Simulation summary

Calculations on Se-site Br in sodium dysprosium selenide (NaDySe₂) (R-3m) with r²SCAN+rVV10 with HSE06 band edges (remark: 4f levels left out) yield a (0/+) CTL above the VBM of 2.58 eV and a (0/+) CTL below the CBM of 0.04 eV.